SrPdIn3Ga in Cm, monoclinic, -1% axial strain in the [010] direction by optB88-vdW -> near-Fermi-level density of states (DOS, window half-width ≈ 0.4 eV) 0.403 states/eV per atom
SnPbSi6C4Ge4 in Amm2, orthorhombic by PBEsol -> near-Fermi-level density of states (DOS, window half-width ≈ 0.4 eV) 0.252 states/eV per atom
Hf2MnCdC in P4/mmm, tetragonal by LDA -> near-Fermi-level density of states (DOS, window half-width ≈ 0.4 eV) 0.592 states/eV per atom
Cu6Hf2TiAs6 in P-31m by SOGGA11 -> near-Fermi-level density of states (DOS, window half-width ≈ 0.4 eV) 0.301 states/eV per atom
HfTiZr2O2 in P1, triclinic by HSE06 -> near-Fermi-level density of states (DOS, window half-width ≈ 0.4 eV) 0.251 states/eV per atom
Hf5SSe4Te5 in P3m1, trigonal, lattice parameters set to Pt5SSe4Te5 values by N12 -> near-Fermi-level density of states (DOS, window half-width ≈ 0.4 eV) 0.299 states/eV per atom
Zr3TiSb4 in P3m1, trigonal by r2SCAN -> near-Fermi-level density of states (DOS, window half-width ≈ 0.4 eV) 0.558 states/eV per atom
HfNb3Pt4Si4 in Pm, monoclinic by r2SCAN -> near-Fermi-level density of states (DOS, window half-width ≈ 0.4 eV) 0.482 states/eV per atom